{"compound": "Ir2 Mg1 Sn1", "space_group": "#225", "system": "on the lattice of MgNi2Sn", "method": "DFT (PBE)", "N(E) within ~0.2 eV of EF [states/eV per atom]": 0.390, "avg. Fermi velocity vF [10⁵ m/s]": 3.696}
{"compound": "Pt2 Si3", "space_group": "#194", "method": "r²SCAN+SOC", "N(E) within ~0.2 eV of EF [states/eV per atom]": 0.267}
{"compound": "Co1 Fe3 Mn3", "space_group": "#8", "system": "+0.5% biaxial strain in the (100) plane", "method": "DFT-LDA", "remark": "doubtful", "N(E) within ~0.2 eV of EF [states/eV per atom]": 1.525}
{"compound": "Ag3 Ta1", "space_group": "#221", "system": "+1.5% uniaxial strain along [111]", "method": "AM05", "N(E) within ~0.2 eV of EF [states/eV per atom]": 1.794, "axial stress under uniaxial loading (tensile positive) [GPa]": 2.248}
{"compound": "LaRh3B", "space_group": "Pm-3m", "system": "at 4 GPa", "method": "DFT (PBEsol)", "N(E) within ~0.2 eV of EF [states/eV per atom]": 0.681}
{"compound": "In2 O1", "space_group": "#224", "method": "revPBE", "N(E) within ~0.2 eV of EF [states/eV per atom]": 0.593}
{"compound": "Ge1 Si1 W1", "space_group": "#63", "method": "WC", "remark": "doubtful", "N(E) within ~0.2 eV of EF [states/eV per atom]": 0.161}
{"compound": "Co1 Ni1 Pt1", "space_group": "#156", "system": "+0.75% uniaxial strain along [11-20]", "method": "DFT (PBEsol)", "N(E) within ~0.2 eV of EF [states/eV per atom]": 1.167, "avg. Fermi velocity vF [10⁵ m/s]": 3.281, "electron spin polarization in an energy window around EF [%]": -70.15, "largest local spin magnetic moment μ_spin [μ_B]": 1.802, "E(ε) − E(0) [meV/atom]": 0.708, "axial stress under uniaxial loading (tensile positive) [GPa]": 2.405}
{"compound": "S4 Sn1 Ta1", "space_group": "#10", "method": "r²SCAN+D3(BJ)", "N(E) within ~0.2 eV of EF [states/eV per atom]": 0.399}
{"compound": "Ag2 In1", "space_group": "#194", "method": "r2SCAN meta-GGA", "N(E) within ~0.2 eV of EF [states/eV per atom]": 0.232}
{"compound": "Au1 Ge1 Sc1", "space_group": "#186", "method": "DFT-LDA", "remark": "doubtful", "N(E) within ~0.2 eV of EF [states/eV per atom]": 0.182}
{"compound": "Nd2 O2 Se1", "space_group": "#164", "system": "-1% biaxial strain in the (0001) plane", "method": "DFT (PBEsol)", "remark": "doubtful", "N(E) within ~0.2 eV of EF [states/eV per atom]": 4.868}
{"compound": "Hf1 N4 Zr3", "space_group": "#187", "system": "-1.5% biaxial strain in the (0001) plane", "method": "DFT-LDA", "remark": "doubtful: the k-mesh, or the interpolation on it, may be too coarse", "N(E) within ~0.2 eV of EF [states/eV per atom]": 0.291}
{"compound": "CsCl-type LiAg", "method": "revPBE+D3(BJ)", "N(E) within ~0.2 eV of EF [states/eV per atom]": 0.292, "G_VRH [GPa]": 23.89, "VRH Young's modulus [GPa]": 63.59, "C11 [GPa]": 75.39, "C12 [GPa]": 56.48, "C44 [GPa]": 43.60}
{"compound": "Ga1 In1 N1 Sb1", "space_group": "#25", "method": "DFT (PBEsol)", "N(E) within ~0.2 eV of EF [states/eV per atom]": 0.290, "avg. Fermi velocity vF [10⁵ m/s]": 7.407}
{"compound": "Heusler LiAg₂Sn", "method": "PBEsol+SOC", "N(E) within ~0.2 eV of EF [states/eV per atom]": 0.233, "avg. Fermi velocity vF [10⁵ m/s]": 11.93}
{"compound": "Ag1 In2 Sn2", "space_group": "#139", "system": "+2% uniaxial strain along [110], other dimensions held", "method": "DFT (PBEsol)", "N(E) within ~0.2 eV of EF [states/eV per atom]": 0.431, "axial stress under uniaxial loading (tensile positive) [GPa]": 1.437}
{"compound": "Cu1 Ni1 Ti1", "space_group": "#107", "system": "+2% uniaxial strain along [110], other dimensions held", "method": "vdW-DF2", "N(E) within ~0.2 eV of EF [states/eV per atom]": 0.543, "avg. Fermi velocity vF [10⁵ m/s]": 3.279, "E(ε) − E(0) [meV/atom]": 4.500, "axial stress under uniaxial loading (tensile positive) [GPa]": 5.100}
{"compound": "AlB2-type NbB₂", "space_group": "#191", "system": "at 2.5 GPa", "method": "rSCAN", "N(E) within ~0.2 eV of EF [states/eV per atom]": 0.324, "avg. Fermi velocity vF [10⁵ m/s]": 8.604}
{"compound": "Ag1 Al4", "space_group": "#187", "system": "+1% biaxial strain in the (11-20) plane", "method": "revPBE", "N(E) within ~0.2 eV of EF [states/eV per atom]": 0.364}
{"compound": "Al1 Ni1", "space_group": "#166", "system": "-0.8% uniaxial strain along [1-100]", "method": "DFT (PBE)", "N(E) within ~0.2 eV of EF [states/eV per atom]": 0.400, "avg. Fermi velocity vF [10⁵ m/s]": 6.296}
{"compound": "HfZr2N3", "space_group": "Immm", "system": "+1% biaxial strain in the (100) plane", "method": "r2SCAN meta-GGA", "N(E) within ~0.2 eV of EF [states/eV per atom]": 0.319, "E(ε) − E(0) [meV/atom]": 3.950, "average in-plane stress (tensile positive) [GPa]": 5.096}
{"compound": "C1 K2 S1 Sn2", "space_group": "#156", "system": "+6.75% shear strain between [1-100] and [0001]", "method": "r2SCAN meta-GGA", "N(E) within ~0.2 eV of EF [states/eV per atom]": 0.667}
{"compound": "C1 Ge4 Pb1 Si4", "space_group": "#44", "system": "+3% biaxial strain in the (001) plane, other dimensions held", "method": "RPBE", "remark": "doubtful", "N(E) within ~0.2 eV of EF [states/eV per atom]": 0.107}